Calculated properties

[PBEsol on HSE06 geometries] m-HfO₂, defect pair of a F substitutional on O and a Zr substitutional on Hf, charge 0, spin 1/2, on the O site with 3 Hf at a mean 2.08 Å, about C1 symmetry, nucleus: Hf with 7 O at 2.03 to 2.25 Å, 3.37 Å from the atom with the most spin: net spin on the atom (in its Voronoi cell) = 0.035 electrons
[PBEsol on HSE06 geometries] 4H-SiC, defect pair of a Ga substitutional on Si and a C vacancy, 4H polytype, charge 0, spin 1/2, on the hexagonal site of Si and the quasi-cubic site of C, about Cs symmetry, nucleus: Si with 3 C at 1.87 to 1.89 Å, with the most spin: net spin on the atom (in its Voronoi cell) = 0.326 electrons